## amorphous InGaZnO4 of low density (5.24 g/cm³), O atom (bonded to 2 In and 1 Ga; 2.68 Å from the defect) at an O vacancy (charge 0; the missing O was bonded to 2 In and 1 Ga; nearest metals In at 2.4 Å, In at 2.5 Å, Ga at 3.1 Å, Ga at 3.4 Å and In at 3.5 Å)
r²SCAN results
remark: not checked against measurements; a learned potential made the glass; with the core hole its sign may differ
initial-state O 1s core-level shift (CLS) from the mean O binding energy in the defect-free film: 0.25 eV
ΔE_B(O 1s, initial state) with respect to the same site in the defect-free cell: 0.47 eV